Calculated properties

gallium arsenide [F-43m], chromium on the gallium sublattice at the Ga core of an undissociated 60° perfect dislocation, Burgers vector 1/2⟨110⟩, line along ⟨110⟩, glide plane (111), core structure: glide set, with a 5/7 ring and a single period, one defect per 16.0 Å of line by HSE06 on r2SCAN geometries (remark: the same calculation in r2SCAN missed its lab check in Si) => binding energy to the dislocation (positive if they attract, charge 0) 0.69 eV